When the (11-20) Au1 Ba1 Pd2 surface (R-3m, No. 166) (9.2 Å thick) is calculated with r²SCAN, the γ_surf is 0.9 J m⁻².